{"compound": "copper", "space_group": "No. 225", "system": "Nb on Cu's site at the 1/2⟨110⟩ edge dislocation, Burgers vector 1/2⟨110⟩, line along ⟨112⟩, glide plane (111), one defect per 8.7 Å of line", "method": "PBEsol", "Nb nearest-neighbour distance in bulk [Å]": 2.58, "Löwdin charge of Nb in the bulk [e]": -0.52}
{"compound": "ruthenium", "space_group": "No. 194", "system": "Nb on Ru's site at the basal ⟨a⟩ edge dislocation, Burgers vector 1/3⟨11-20⟩, line along ⟨1-100⟩, glide plane (0001), one defect per 9.3 Å of line", "method": "PBEsol", "shortest bond length of Nb at the dislocation core [Å]": 2.51, "Löwdin charge on Nb at the dislocation core [e]": 0.22, "distance from the dislocation core center to the most stable site [Å]": 1.8, "excess Voronoi cell volume at its preferred segregation site in the solute-free core [%]": 8.9}
{"compound": "silicon", "space_group": "No. 227", "system": "Nb on Si's site at the Frank partial of vacancy type, Burgers vector 1/3⟨111⟩, line along ⟨110⟩, fault plane (111), core structure: 5/7 ring, with every atom fourfold, one defect per 15.4 Å of line", "method": "r2SCAN", "shortest bond length of Nb at the dislocation core in the 0 charge state [Å]": 2.46, "Löwdin Q(Nb), core site, charge state 0 [e]": 0.47, "Hirshfeld magnetic moment of Nb at the dislocation core in charge state 0 [μB]": 0.71, "separation between the most favourable binding site and the centre of the dislocation core in charge state 0 [Å]": 1.5, "percentage excess in Voronoi volume, in the pristine core, at its preferred site in charge state 0 [%]": 5.8}
{"compound": "iridium", "space_group": "No. 225", "system": "Nb on Ir's site at the 1/2⟨110⟩ 60° dislocation, Burgers vector 1/2⟨110⟩, line along ⟨110⟩, glide plane (111), one defect per 8.1 Å of line", "method": "PBEsol", "shortest bond length of Nb at the dislocation core [Å]": 2.63, "Löwdin charge on Nb at the dislocation core [e]": 0.17, "distance from the dislocation core center to the most stable site [Å]": 4.2, "excess Voronoi cell volume at its preferred segregation site in the solute-free core [%]": 8.2}